## rhombohedral Sc₂In₂GaN₅ [No. 160], under biaxial strain of +0.75% in the (0001) plane
DFT (LDA) results
lattice parameter a: 3.201 angstrom
unit-cell parameter c: 38.00 angstrom
D_calc: 6.786 g/cm^3
mean NN distance: 2.220 angstrom
minimum distance from In to its nearest neighbors: 2.289 angstrom
maximum first-shell In–neighbour separation r_max: 2.309 angstrom

## Hg2SeTe [R3m], at 1.5 GPa
Stillinger-Weber (force field) results
volume: 29.9 Å3/atom